formula; symmetry; case; functional; remark; result
gas-phase dissociative ionization e⁻ + 1,4-C6H4F2 → C6H3F2⁺ (SMILES Fc1[c]cc(F)cc1) + H + 2 e⁻; -; parent molecule: 1,4-difluorobenzene; PBE0-D3(BJ)//ωB97X-D3(BJ); -; thermochemical reaction threshold ΔE(0 K) 13.83 eV
monoclinic InGaZnO4; P2/m; F_O-Li_Zn associate, Ga and Zn ordered in rows, charge +1, spin 1/2, on the O site with 3 In and 1 Zn at a mean 2.12 Å, about Cs symmetry, nucleus: In with 6 O at 2.14 to 2.24 Å, 4.58 Å from the atom with the most spin, mean of 2 alike; HSE06; the sign means little, as η is near 1; "e²Qq/h of ¹¹⁵In 164 MHz; EFG asymmetry parameter η 0.94"
diamond cubic Si; -; interstitial Mo diffusion, path: the lowest for long-range travel, charge 0; PBEsol; "a change of spin could lower the barrier; the same calculation in r2SCAN missed its lab check"; "ΔVm (> 0 if the migration barrier rises under compression) 14.9 Å³; minimum ∂Em/∂ε_biax over orientations, (001) plane, tensile strain positive -114 meV/%; maximum ∂Em/∂ε_biax over orientations, (001) plane, tensile strain positive -88 meV/%; min. dE_m/dε over orientations (uniaxial stress ∥ [110], tensile ε > 0) -64 meV/%; max. dE_m/dε over orientations (uniaxial stress ∥ [110], tensile ε > 0) -17 meV/%"
clean rutile TiO2(110); -; "surface Ti atom (bonded to 5 O, and to N of the adsorbate; 1.0 Å below the adsorbate-free surface's top heavy atom) beside the adsorbed product of the step Hf(NMe2)4 → Hf(NMe2)3* + NMe2*, coverage 0.87 per nm²"; r²SCAN ΔSCF on r²SCAN+rVV10 geometries; "its lab check passed, but had no case like this; its calibration, in a metal, may not carry over; the product may have lower forms; less sure, as electrons probably drifted into a level that the hole pulls down; less sure for a transition metal in a compound"; binding energy Eb of the titanium 2p3/2 level with respect to the vacuum level of the surface without adsorbates (calibrated to one measured line) 463.24 eV